Calculated properties

Crystal, Functional, C-13 Fermi contact constant AFC at C1 [MHz], Nuclear spin memories per defect, Inhomogeneous dephasing time T2* [µs], Spin coherence time T2 [ms]
"NV⁻ center in diamond with three Si atoms at side sites under (−1, −1, 0)% strain and with isotopic abundances of 0.5% ¹³C and 3.5% ²⁹Si", VASP (PBE) and PyCCE, 124, 0.228, 4.22, 1.88